Computed values

Compound & Method & Static dielectric constant & experimental value \\
\hline
TlInS2-III & r²SCAN & 38.1 & TlInS2 (C2/c): static permittivity = 16 (single crystal, along c, approximate, weakly dependent on temperature and frequency) \\